First-principles data

## C6H8Cl2N2Ni in P2/c
hybrid DFT (HSE06) results
computed E_gap: 3.70 eV